transition-state theory on r2SCAN+rVV10 predicts that the reaction H2S(g) → SH* + H* (dissociative adsorption; SH goes to the In atom and H to the P atom) at two bonded surface atoms (bare In and bare P) on adsorbate-free InP(110) (in-plane supercell area of 1.47 nm²) (remark: this method missed its lab check on barriers) has a log10 of the rate of crossing the barrier in s⁻¹ (from the gas at 1 Torr, per free site, 400 °C) of 2.8, a log10 of the rate of crossing the barrier in s⁻¹ (from the gas at 1 Torr, per free site, 550 °C) of 2.8, a log10 of the rate of crossing the barrier in s⁻¹ (from the gas at 1 Torr, per free site, 700 °C) of 2.9, a log10 of the rate constant of crossing the barrier in s⁻¹ (from the adsorbed state, 400 °C) of 7.1, a log10 of the rate constant of crossing the barrier in s⁻¹ (from the adsorbed state, 550 °C) of 8.2 and a log10 of the rate constant of crossing the barrier in s⁻¹ (from the adsorbed state, 700 °C) of 9.0.
transition-state theory on HSE06-D3(BJ)//r2SCAN+rVV10 predicts that the etch step (*O)2Si(OH)2 + HF(g) → (*O)2SiF(OH) + H2O(g) (HF replacing OH) on amorphous SiO2 slab with an areal density of 4.1 OH per nm² (one Si at the site coordinated before the step to O at 1.60, 1.63, 1.64 and 1.64 Å, 1.45 nm² simulation cell) (remark: r2SCAN+rVV10 missed its lab check on barriers; one patch of a glass that a learned potential made; one site of one small amorphous model; the surface is metastable, as it has a lower form) has a log10 of the rate of crossing the barrier in s⁻¹ (from the gas at 1 Torr, per free site, 25 °C) of -4.0, a log10 of the rate of crossing the barrier in s⁻¹ (from the gas at 1 Torr, per free site, 250 °C) of -1.4, a log10 of the rate of crossing the barrier in s⁻¹ (from the gas at 1 Torr, per free site, 600 °C) of 0.1, a log10 of the rate constant of crossing the barrier in s⁻¹ (from the adsorbed state, 25 °C) of -3.2, a log10 of the rate constant of crossing the barrier in s⁻¹ (from the adsorbed state, 250 °C) of 3.2 and a log10 of the rate constant of crossing the barrier in s⁻¹ (from the adsorbed state, 600 °C) of 6.6.
transition-state theory on HSE06-D3(BJ)//r2SCAN+rVV10 predicts that the ligand transfer F* + HCl → Cl* + HF, which hands Cl to a top Zr atom (originally bonded to 6 F) on β-ZrF4(-111) (1.80 nm² cell) (remark: r2SCAN+rVV10 missed its lab check on barriers; the products lie above the transition state) has a log10 of the rate of crossing the barrier in s⁻¹ (from the gas at 1 Torr, per free site, 150 °C) of -0.1, a log10 of the rate of crossing the barrier in s⁻¹ (from the gas at 1 Torr, per free site, 250 °C) of 0.4, a log10 of the rate of crossing the barrier in s⁻¹ (from the gas at 1 Torr, per free site, 350 °C) of 0.7, a log10 of the rate constant of crossing the barrier in s⁻¹ (from the adsorbed state, 150 °C) of 5.2, a log10 of the rate constant of crossing the barrier in s⁻¹ (from the adsorbed state, 250 °C) of 6.4 and a log10 of the rate constant of crossing the barrier in s⁻¹ (from the adsorbed state, 350 °C) of 7.3.
transition-state theory on RPBE//r2SCAN+rVV10 gives the reaction SiH3Cl(g) → SiH2Cl* + H* (dissociative adsorption) at two bonded surface atoms (bare Ge and bare Ge) on otherwise H-covered Ge(110) (1.36 nm² cell) (remark: r2SCAN+rVV10 missed its lab check on barriers) a log10 of the rate of crossing the barrier in s⁻¹ (from the gas at 1 Torr, per free site, 300 °C) of -7.3, a log10 of the rate of crossing the barrier in s⁻¹ (from the gas at 1 Torr, per free site, 400 °C) of -6.0 and a log10 of the rate of crossing the barrier in s⁻¹ (from the gas at 1 Torr, per free site, 500 °C) of -5.0.